4H-SiC (space group P6<sub>3</sub>mc), missing silicon atom (v<sub>Si</sub>), on the hexagonal site of Si, net spin 2 μB at charge 0 and 3 μB at charge -1, in a metastable form at charge 0 / r2SCAN meta-GGA (remark: may be a broken-symmetry spin state; such barriers missed their lab check, and real ones can be far lower) / classical activation energy for hole capture at charge -1, from the CC diagram 0.50 eV / Marcus hole-capture barrier, q = -1 0.46 eV